DFT results

Sn4TeS3 (P-1), (1-11) surface by r²SCAN+rVV10 → surface energy 0.33 J/m2
CaYCo4 (111) (F-43m) by DFT (r2SCAN) → surface energy 1.10 J/m2
Ni2MnTe3 (P21/m), (10-1) surface by r²SCAN+rVV10 → surface energy 0.22 J/m2
Y3AuO (041) (Cmcm) by r²SCAN+rVV10 → surface energy 1.29 J/m2
La3IrSn (103) (Pnma) by DFT (r2SCAN) → surface energy 0.81 J/m2
Nb8V (211) (I4/mmm) by DFT (r2SCAN) → surface energy 2.44 J/m2
Ag3Pb2Cl7 (Cm), (001) surface by r²SCAN+rVV10 → surface energy 0.40 J/m2
Ba4InNbO8 (Cmmm), (010) surface by DFT (r2SCAN) → surface energy 0.58 J/m2
Hf2GaSb3 (111) (P-4m2) by DFT (r2SCAN) → surface energy 1.04 J/m2
Si2Se (311) (Ama2) by DFT (r2SCAN) → surface energy 0.78 J/m2
InSn2Br5 (112) (I4/mcm) by r²SCAN+rVV10 → surface energy 0.25 J/m2
ZnInGaTe4 (110) (I-4) by DFT (r2SCAN) → surface energy 0.43 J/m2
Y3InS6 (100) (Pnnm) by DFT (r2SCAN) → surface energy 0.52 J/m2
monoclinic Nb12O29 (001) by DFT (r2SCAN) → surface energy 0.58 J/m2
CuSi2P3 (11-1) (Cc) by DFT (r2SCAN) (remark: may be polar) → surface energy 1.02 J/m2
D019 Co3Pt (20-21) (P6_3/mmc) by DFT (r2SCAN) → surface energy 2.33 J/m2
Bi6O8S (0001) (R-3) by DFT (r2SCAN) → surface energy 0.23 J/m2
Ag2CdSiSe3S (P1), (101) surface by DFT (r2SCAN) → surface energy 0.33 J/m2
Y5NiS4 (C2/m), (101) surface, no spin by DFT (r2SCAN) → surface energy 0.81 J/m2
CdZnTeS (01-15) (R3m) by r²SCAN+rVV10 (remark: may be polar) → surface energy 0.64 J/m2
Mg2Cd3TeS4 (I-4m2), (101) surface by DFT (r2SCAN) (remark: may be polar) → surface energy 0.53 J/m2
orthorhombic Co2P (102) by DFT (r2SCAN) → surface energy 2.04 J/m2
Ga2GeSe (I-42d), (101) surface by r²SCAN+rVV10 (remark: may be polar) → surface energy 0.91 J/m2
CdSiSb2 (103) (I-42d) by r²SCAN+rVV10 → surface energy 0.66 J/m2
CsErCdTe3 (130) (Cmcm) by r²SCAN+rVV10 → surface energy 0.39 J/m2
Zr4Ru (I4/m), (120) surface by DFT (r2SCAN) → surface energy 1.77 J/m2
BaS (Pm-3m), (211) surface by DFT (r2SCAN) → surface energy 0.46 J/m2
Tb2Al (210) (Pnma) by DFT (r2SCAN) → surface energy 1.13 J/m2
CaHf2P3 (P-3m1), (10-13) surface by DFT (r2SCAN) → surface energy 0.99 J/m2
LuCo3Be2 (10-10) (P6/mmm) by DFT (r2SCAN) → surface energy 2.25 J/m2
TaNbCu2Al2 (013) (Amm2) by DFT (r2SCAN) → surface energy 2.33 J/m2
Mg3Si4O10(O2) (Cc), (102) surface by r²SCAN+rVV10 (remark: perhaps lowered by a distortion) → surface energy 1.53 J/m2